## monoclinic CrCu2NaF7 [No. 15]
r2SCAN results
computed lowest unoccupied minus highest occupied band energy on the Brillouin-zone sampling grid (can exceed the band gap, 0 if smaller than 0.1 eV): 0.00 eV

## orthorhombic MoTiW2Se8 [No. 25], +2% (010) biaxial strain, out-of-plane dimension fixed
GFN1-xTB (tight binding) results
remark: doubtful: it relaxed to a cell whose proportions differ from the given one's by over 8%
density of states within about 0.4 eV of the Fermi energy: 0.408 states/eV per atom
E_strained − E_unstrained: 7.215 meV/atom
mean in-plane normal stress in the tension-positive convention: 2.912 GPa